{"compound": "Ba3Al4O9", "space_group": "P-1", "system": "holes", "method": "r2SCAN with spin–orbit coupling", "remark": "The holes are so heavy that they may hop rather than move in bands, which the calculation assumes", "highest power factor over relaxation time (600 K) [×10¹⁰ W/(m K² s)]": 4.8, "highest power factor over relaxation time (900 K) [×10¹⁰ W/(m K² s)]": 5.6}